First-principles data

The reaction Si-H* + SiH2(NMe2)2 → Si-SiH2(NMe2)* + HNMe2 (ligand exchange on a hydrogen-ended surface) on Si(100)-(2×1), with one H on each dimer atom (1.18 nm² cell) was studied in HSE06-D3(BJ)//r²SCAN+rVV10 (remark: not checked against measurements), where its ΔE_ads of the pre-reaction complex (negative when bound) equals -0.64 eV and its reaction energy after byproduct desorption, relative to the separated reactants equals 0.02 eV.